Computed values

## Nb8W (I4/mmm), (110) surface, 6.9 Å film
r2SCAN+SOC results
remark: doubtful: it includes the strain energy of another functional's geometry
surface energy: 2.27 J m⁻²

## Co<sub>4</sub>Pd<sub>3</sub> (Immm)
MACE-MPA-0 (machine-learned potential) results
average volume per atom: 13.0 Å³/atom

## LaCoC (P21/c)
PET-OMat-S (machine-learned potential) results
average volume per atom: 15.6 Å³/atom

## Ba<sub>3</sub>Zn<sub>2</sub>NiO<sub>6</sub> (C2)
DFT-HSE06 results
transverse sound velocity v<sub>t</sub> of the polycrystalline aggregate: 2.502 km s⁻¹
Debye temperature from elastic constants: 326.2 K

## Ti<sub>4</sub>SiC<sub>2</sub>As (P-6m2), neutral Si interstitial, 32-atom cell
DFT-PBEsol results
density of states within about 0.4 eV of the Fermi energy: 0.467 states/eV per atom

## rhombohedral molybdenum disulfide, Ge-on-Mo substitution, 1 in 16
r2SCAN+D3(BJ) results
energy of substitution: 5.31 eV

## vanadium (Pm-3n), neutral O interstitial, 32-atom cell
DFT-PBEsol results
density of states within about 0.4 eV of the Fermi energy: 1.223 states/eV per atom

## Cu3Au-type Ni<sub>3</sub>In
MS0 results
density of states within about 0.4 eV of the Fermi energy: 0.546 states/eV per atom
spin polarization near E<sub>F</sub>: -40.34 %
max. atomic spin moment m<sub>s</sub>: 0.434 Bohr magnetons

## Cu<sub>5</sub>Zn<sub>6</sub> (Immm)
DFT-HSE06 results
density of states within about 0.4 eV of the Fermi energy: 0.240 states/eV per atom

## Sc<sub>6</sub>FeCoAg<sub>4</sub> (Amm2)
SevenNet-0 (machine-learned potential) results
average volume per atom: 18.6 Å³/atom

## Ti<sub>8</sub>C<sub>3</sub>N<sub>2</sub> (C2/m)
DFT-r2SCAN results
average volume per atom: 12.0 Å³/atom

## lithium chromium pyrophosphate (P2<sub>1</sub>), As-on-O substitution (site 1 of 7), 1 in 28
DFT-r2SCAN results
calculated largest eigenvalue gap in the neighborhood of the Fermi level: 1.717 eV
calculated E<sub>LUMO</sub> − E<sub>HOMO</sub>: 1.717 eV

## W<sub>2</sub>Mo<sub>5</sub>C<sub>7</sub> (P-6m2)
DFT-HSE06 results
density of states within about 0.4 eV of the Fermi energy: 0.145 states/eV per atom
G<sub>Hill</sub>: 291.6 GPa
modulus of elasticity (Hill average): 704.1 GPa
elastic stiffness constant C<sub>11</sub>: 725.6 GPa
elastic stiffness constant C<sub>12</sub>: 240.7 GPa
elastic stiffness constant C<sub>13</sub>: 176.0 GPa

## BaPd<sub>3</sub>Ga<sub>4</sub> (P4/mmm)
SG4 results
ΔH<sub>f</sub>: -0.55 eV atom⁻¹

## VPd<sub>3</sub> (Pm-3m), Al-on-Pd substitution, 1 in 24
DFT-r2SCAN results
energy of substitution: -1.38 eV

## Sr3HfAl2O9 (P-3m1), Ga substituting for Al, 16.7% Ga
DFT-HSE06 results
density of states within about 0.4 eV of the Fermi energy: 0.419 states/eV per atom